First-principles data

Compound	Symmetry	Case	Theory	Energy of formation [eV]
K4Fe2O5	P21/c	neutral missing O atom, O-rich regime	r2SCAN+U	3.83
Aurivillius-phase strontium bismuth tantalate	Cmc21	neutral missing O atom, O-rich regime	r²SCAN	3.77
CaAuIn	Pnma	neutral missing Au atom, Au-rich regime	r²SCAN	1.75
Bi2TeS5	Cmcm	neutral missing S atom, S-rich regime	r2SCAN+rVV10	0.45
V2IrB2	Pnnm	neutral missing vanadium atom, V-rich regime	r²SCAN	3.04
lithium metaarsenate	R3c	neutral missing O atom, O-rich regime	r²SCAN	3.09
ZnGa2GeN4	I-42m	neutral Zn vacancy, Zn-rich	r²SCAN	5.36
O3-NaScO2	-	neutral missing O atom, O-rich regime	r²SCAN	7.20
Ag8ZrTe6	R-3	neutral missing Ag atom, Ag-rich regime	r2SCAN+rVV10	0.18
Ag2HgGeSe4	Pmn21	neutral Se vacancy, Se-rich	r2SCAN+rVV10	1.41
K2Fe4O7	P-31m	neutral O vacancy, O-rich	r2SCAN+U	3.84
wolframite-type MgWO4	P2/c	neutral W vacancy, W-rich	r²SCAN	14.23
Ta3NbC4	Pm-3m	neutral missing C atom, C-rich regime	r²SCAN	0.30
LaHf3N5	Cmcm	neutral missing N atom, N-rich regime	r²SCAN	1.11
Cd2TiO4	Fd-3m	neutral missing O atom, O-rich regime	r²SCAN	4.50
Sc2RhSn6	Cmmm	neutral missing Sn atom, Sn-rich regime	r²SCAN	1.06